First-principles data

We ran r2SCAN on BaTiN2 [Cmce, orthorhombic] and found that its formation energy is -1.51 eV per atom.
We ran r2SCAN on Cu3Au-type Pd<sub>3</sub>Mn and found that its formation energy is -0.36 eV per atom.